Simulation summary

Mn3Co (100) (I4/mmm, No. 139), 6.9 Å film by GGA-PBEsol (remark: doubtful) → work function 4.05 eV
AgIn2Te3I (Cm), Cl substituting for Te (next to 3 In), 5.56% Cl by r²SCAN → cell parameter a 14.80 Å, b 4.512 Å, c 7.976 Å, average distance from the dopant site to its 3 nearest neighbors 2.737 Å, per-atom volume change ΔV/V_0 0.116 %